Task: estimate the transition-state theory on r²SCAN+rVV10 result for the reaction C8H11O3Si* + H* → C8H12O3Si at a full inhibitor layer of trimethoxy(phenyl)silane (bound by SiPh(OMe)3 + H* → SiC8H11O2* + CH4O; 1.8 per nm²) on amorphous Al2O3 surface bearing 7.2 OH groups per nm² (1.11 nm² cell) (remark: this method missed its lab check on layers' densities and losses; one patch of a glass that a learned potential made; the slab has a lower form).
Answer: Arrhenius activation energy of the forward reaction at 250 °C 0.56 eV, log10 of the forward pre-exponential factor (in s⁻¹) at 250 °C 13.0, log10 of the forward rate coefficient in s⁻¹ at 250 °C 7.6, lg(k_rev/s⁻¹), T = 250 °C 12.9, Arrhenius activation energy for desorption of the gaseous product at 250 °C 1.33 eV and log10 of the prefactor of desorption of the gaseous product in s⁻¹ at 250 °C 20.2

Task: estimate the r²SCAN+rVV10 result for the reaction Ru(Et-chd)* + H2 → RuH(Et-chd·H)* on amorphous Ta2O5 with 4.7 OH per nm², carrying the product of Ru(PhEt)(Et-chd) → RuC8H12* + C8H10* (and then C8H10 leaves to the gas) (1.27 nm² cell) (remark: not checked against measurements; a barrierless path may exist; a lower path may exist; includes a rearrangement of the surface; one patch of a glass that a learned potential made; the precursor's own reaction is doubtful; the slab has a lower form).
Answer: barrier height measured from the adsorbed state 0.74 eV

Task: estimate the transition-state theory on HSE06-D3(BJ)//r²SCAN+rVV10 result for the reaction Mo(CO)6 → Mo(CO)5* + CO on α-cristobalite SiO2(101) slab terminated by single silanols at a coverage of 4.9 nm⁻² (1.63 nm² cell, gas at 10 Pa) (remark: not checked against measurements).
Answer: Arrhenius activation energy for desorption of the gaseous product at 250 °C 0.11 eV and log10 of the rate coefficient for desorption of the gaseous product in s⁻¹ at 250 °C 12.7

Q: What does RPBE//r²SCAN+rVV10 give for the reaction C5H7O2* + H2O → Hacac + OH* at a full inhibitor layer of acetylacetone (enol) (bound by Hacac → C5H7O2* + ½ H2; 2.4 per nm²) on bare Pt(111) surface (1.67 nm² cell) (remark: r2SCAN+rVV10 missed its lab check on layers' densities and losses; a higher saddle may lie on the way)?
A: The barrier height measured from the adsorbed state is 1.47 eV and the saddle-point energy relative to the isolated reactants is 1.63 eV.

Task: estimate the optB88-vdW//r²SCAN+rVV10 result for the reaction Hf(NMe2)4 → Hf(NMe2)3* + NMe2* (Hf(NMe2)4 = tetrakis(dimethylamido)hafnium) at a full inhibitor layer of acetic acid (bound by AcOH + OH* → C2H3O2* + H2O; 4.1 per nm²), less one molecule per cell, on amorphous MoO3 with an OH density of 4.1 nm⁻², as a model of native Mo oxide (1.46 nm² cell) (remark: not checked against measurements; a structure isn't fully relaxed; from a constrained structure, not a true saddle; one patch of a glass that a learned potential made; the reference layer relaxed to a lower form).
Answer: E_TS(inhibited) − E_TS(uninhibited), each at its best site -0.12 eV

Q: What does transition-state theory on HSE06-D3(BJ)//r²SCAN+rVV10 give for the reaction CoCp(CO)2 → Co(CO)2* + C5H5* (CoCp(CO)2 = dicarbonyl(cyclopentadienyl)cobalt) on amorphous HfO2 surface bearing 6.7 OH groups per nm² (1.19 nm² cell, gas at 10 Pa) (remark: r2SCAN+rVV10 missed its lab check on sticking probabilities; a lower path may exist; one patch of a glass that a learned potential made; the product can fall back, so it assumes a further step that takes 1 s; the saddle may be that of another motion; with estimated vibrations)?
A: The log₁₀ of the net reaction rate per surface site (s⁻¹) at 150 °C, side reactions ignored is -16.7, the log₁₀ of the net reaction rate per surface site (s⁻¹) at 250 °C, side reactions ignored is -16.1, the log₁₀ of the net reaction rate per surface site (s⁻¹) at 350 °C, side reactions ignored is -15.7 and the log₁₀ of the net reaction rate per surface site (s⁻¹) at 450 °C, side reactions ignored is -15.4.

Task: estimate the transition-state theory on rev-vdW-DF2//r²SCAN+rVV10 result for the reaction [C4H9S]* + Mo(CO)6 → [C4H9S]Mo(CO)5* + CO at a full inhibitor layer of butanethiol (bound by BuSH → C4H9S* + ½ H2; 5.9 per nm²) on bare Mo(110) surface (1.54 nm² cell, gas at 10 Pa) (remark: not checked against measurements; a structure isn't fully relaxed; from a constrained structure, not a true saddle; with estimated vibrations).
Answer: log10 k_fwd (k_fwd in s⁻¹, adsorbed reactant) at 250 °C -39.3

Task: estimate the transition-state theory on optB88-vdW//r²SCAN+rVV10 result for H2O adsorbed on a full inhibitor layer of octylphosphonic acid (bound by OctPO3H2 → PC8H18O3* + ½ H2; 5.4 per nm²) on bare W(110) surface (1.48 nm² cell, gas at 10 Pa) (remark: r2SCAN+rVV10 missed its lab check on layers' densities and losses).
Answer: log₁₀ of the equilibrium fractional surface coverage of the undissociated molecule at 250 °C, reactions excluded -9.3

Q: What does transition-state theory on r²SCAN+rVV10 give for the reaction O-H* + Hf(NMe2)4 → O-Hf(NMe2)3* + HNMe2 (Hf(NMe2)4 = tetrakis(dimethylamido)hafnium) at a full inhibitor layer of pyridine (bound by pyridine → pyridine*; 1.9 per nm²), less one molecule per cell, on disordered RuO2 adlayer on Ru(0001) with surface OH coverage of 3.8 per nm² (model of native RuOx on Ru) (1.57 nm² cell, gas at 10 Pa) (remark: not checked against measurements; from a constrained structure, not a true saddle; one patch of a glass that a learned potential made; with estimated vibrations)?
A: The lg(k_rev/s⁻¹), T = 250 °C is 10.6 and the log10 of the probability of reaction per gas-surface collision at 250 °C is 0.0.

Q: What does ωB97M-V//r²SCAN+rVV10 give for TiCl4 adsorbed on a full inhibitor layer of (dimethylamino)trimethylsilane (bound by SiMe3(NMe2) + H* → SiC3H9* + C2H7N; 3.4 per nm²), less one molecule per cell, on amorphous TiO2 surface bearing 4.1 OH groups per nm² (1.46 nm² cell) (remark: not checked against measurements; includes a rearrangement of the surface; it binds more strongly between the inhibitors; one patch of a glass that a learned potential made)?
A: The energy of molecular adsorption, with negative values meaning bound is -1.17 eV.

Q: What does transition-state theory on r²SCAN+rVV10 give for the reaction Hf(NMe2)4 → Hf(NMe2)3* + NMe2* (Hf(NMe2)4 = tetrakis(dimethylamido)hafnium) at a full inhibitor layer of 1-octanethiol (bound by OctSH → C8H17S* + ½ H2; 5.7 per nm²), less one molecule per cell, on bare Ru(0001) surface (1.57 nm² cell, gas at 10 Pa) (remark: not checked against measurements; from a constrained structure, not a true saddle; the final products' energy is unknown; the inhibitors move aside, over an unknown barrier; the reference layer relaxed to a lower form; with estimated vibrations)?
A: The log₁₀ of the net reaction rate per surface site (s⁻¹) at 150 °C, side reactions ignored is -58.0, the log₁₀ of the net reaction rate per surface site (s⁻¹) at 250 °C, side reactions ignored is -48.2 and the log₁₀ of the net reaction rate per surface site (s⁻¹) at 350 °C, side reactions ignored is -41.5.

Task: estimate the transition-state theory on optB88-vdW//r²SCAN+rVV10 result for the reaction Ru(tmm)(CO)3 → Ru(tmm)(CO)2* + CO* (Ru(tmm)(CO)3 = tricarbonyl(trimethylenemethane)ruthenium) at a full inhibitor layer of butylamine (bound by BuNH2 → C4H10N* + ½ H2; 6.1 per nm²), less one molecule per cell, on bare Cu(111) (1.48 nm² cell, gas at 10 Pa) (remark: not checked against measurements; an unconfirmed saddle; with estimated vibrations).
Answer: log10 k_fwd (k_fwd in s⁻¹, adsorbed reactant) at 250 °C -17.6, lg(k_rev/s⁻¹), T = 250 °C 11.4 and log10 of the gross forward rate per site in s⁻¹ at 250 °C, not corrected for the reverse reaction -25.3

Q: What does r²SCAN+rVV10 give for the reaction Ru(dmbd)(CO)3 → C9H9O3Ru* + H* (by C-H scission; Ru(dmbd)(CO)3 = tricarbonyl(2,3-dimethylbutadiene)ruthenium) on adsorbate-free (010) face of NiSi (Miller indices referred to the Pnma cell with b shortest) (1.13 nm² cell) (remark: this method missed its lab check on barriers; a lower path may exist; a lower, reacted state exists; includes a rearrangement of the surface; the slab has a lower form)?
A: The barrier height measured from the adsorbed state is 1.36 eV.

Q: What does r²SCAN+rVV10 give for the reaction RuO4 → RuO3* + O* at a full inhibitor layer of (dimethylamino)dimethyl(octyl)silane (bound by SiMe2(nOct)(NMe2) → SiC12H28N* + ½ H2; 1.1 per nm²) on bare TiN(100) (1.78 nm² cell) (remark: not checked against measurements; from a constrained structure, not a true saddle; other bonds change too)?
A: The saddle-point energy relative to the isolated reactants is -8.90 eV and the E_TS(inhibited) − E_TS(uninhibited), each at its best site is -1.91 eV.

Q: What does transition-state theory on HSE06-D3(BJ)//r²SCAN+rVV10 give for the reaction O-H* + Mo(cht)(CO)3 → O-Mo(CO)3(cht·H)* (Mo(cht)(CO)3 = tricarbonyl(cycloheptatriene)molybdenum) on native oxide of Co metal (wurtzite CoO(0001) model, 5.7 bridging OH groups per nm²) (1.40 nm² cell, gas at 10 Pa) (remark: r2SCAN+rVV10 missed its lab check on sticking probabilities; includes a rearrangement of the surface; the adsorbed molecule has a nearly broken bond; with estimated vibrations)?
A: The log10 k_fwd (k_fwd in s⁻¹, adsorbed reactant) at 250 °C is -3.2.

Q: What does transition-state theory on HSE06-D3(BJ)//r²SCAN+rVV10 give for tricarbonyl(2,3-dimethylbutadiene)ruthenium adsorbed on La2O3(0001) (hexagonal, hydroxylated, 10.0 OH/nm²) (1.20 nm² cell) (remark: not checked against measurements; the slab has a lower form; the surface has many forms, and lower ones may exist)?
A: The Arrhenius activation energy E_a,des for desorption of the intact molecule, T = 250 °C is 0.92 eV, the log10(k_des/s⁻¹) for molecular desorption at 150 °C is 7.0, the log10(k_des/s⁻¹) for molecular desorption at 250 °C is 9.1, the log10(k_des/s⁻¹) for molecular desorption at 350 °C is 10.5 and the log10(k_des/s⁻¹) for molecular desorption at 450 °C is 11.5.

Task: estimate the transition-state theory on HSE06-D3(BJ)//r²SCAN+rVV10 result for the reaction MoO2Cl2 → MoO2Cl* + Cl* at a full inhibitor layer of (dimethylamino)trimethylsilane (bound by SiMe3(NMe2) + H* → SiC3H9* + C2H7N; 2.8 per nm²) on hydroxylated (0001) face of hexagonal wurtzite ZnO with OH in bridging positions at 5.6 groups per nm² (1.44 nm² cell, gas at 10 Pa) (remark: not checked against measurements; from a constrained structure, not a true saddle; the polar slab has an unscreened field; the top may be a constrained point on the way into the layer; with estimated vibrations).
Answer: Arrhenius activation energy of the surface reaction starting from the adsorbed state at 400 °C 0.47 eV, log10 k_fwd (k_fwd in s⁻¹, adsorbed reactant) at 400 °C 7.7 and log10 of the gross forward rate per site in s⁻¹ at 400 °C, not corrected for the reverse reaction -2.9

Task: estimate the transition-state theory on rev-vdW-DF2//r²SCAN+rVV10 result for the reaction HfCl4 → HfCl4* (between the inhibitors) at a full inhibitor layer of 3-hexyne (bound by hexyne → C6H9* + ½ H2; 3.2 per nm²), less one molecule per cell, on distorted bare cubic TaN(100) surface (1.54 nm² cell, gas at 10 Pa) (remark: not checked against measurements; from a constrained structure, not a true saddle; its electronic state is in doubt; the ideal slab's distortion is peculiar to this cell; the top may be a constrained point on the way into the layer; with estimated vibrations).
Answer: Arrhenius activation energy of the surface reaction starting from the adsorbed state at 250 °C 0.75 eV, log10 k_fwd (k_fwd in s⁻¹, adsorbed reactant) at 250 °C 6.3, lg(k_rev/s⁻¹), T = 250 °C -12.7 and log10 of the probability of reaction per gas-surface collision at 250 °C -3.7

Task: estimate the r²SCAN+rVV10 result for the reaction N-H* + Hf(MeCp)2Me(OMe) → N-Hf(MeCp)2Me* + MeOH (Hf(MeCp)2Me(OMe) = methoxo(methyl)bis(methylcyclopentadienyl)hafnium) on Si(100)-(2×1), with one NH2 and one H on each dimer, and every NH2 on the same side of the row (1.18 nm² cell) (remark: this method missed its lab check on barriers; a lower path may exist; crowded by its periodic images).
Answer: barrier height measured from the adsorbed state 1.14 eV

Task: estimate the transition-state theory on rev-vdW-DF2//r²SCAN+rVV10 result for the reaction [C6H5O]* + MoCl5 → Cl* + [C6H5O]MoCl4 at a full inhibitor layer of phenol (bound by phenol → C6H5O* + H*; 1.7 per nm²) on amorphous Si3N4 with 4.3 NH2 and 4.3 NH per 100 Å² of surface (1.16 nm² cell, gas at 10 Pa) (remark: not checked against measurements; from a constrained structure, not a true saddle; its edge-sharing tetrahedra may be unusually reactive; one patch of a glass that a learned potential made; the slab has a lower form; with estimated vibrations).
Answer: log10 k_fwd (k_fwd in s⁻¹, adsorbed reactant) at 400 °C -0.9

Q: What does transition-state theory on optB88-vdW//r²SCAN+rVV10 give for H2 adsorbed on AlN(0001), with NH2 on three in four of the top Al atoms and NH3 on the rest, carrying the product of N-H* + MoO2(acac)2 → N-MoO(OH)(acac)2* (1.00 nm² cell, gas at 10 Pa) (remark: not checked against measurements; the polar slab has an unscreened field; the precursor's own reaction is doubtful; the reference surface relaxed to a lower form)?
A: The log₁₀ of the equilibrium fractional surface coverage of the undissociated molecule at 250 °C, reactions excluded is -7.3.

Q: What does r²SCAN+rVV10 give for a full inhibitor layer of aniline (bound by aniline → C6H6N* + ½ H2) on bare Rh(111) (0.99 nm² cell, 3.0 molecules per nm²)?
A: The widest pinhole diameter upon removal of the most weakly adsorbed molecule is 4.1 Å, the van der Waals surface coverage is 0.91, the D_max of the openings in the layer is 2.0 Å and the mean molecular height above the surface, measured to the topmost atom is 3.9 Å.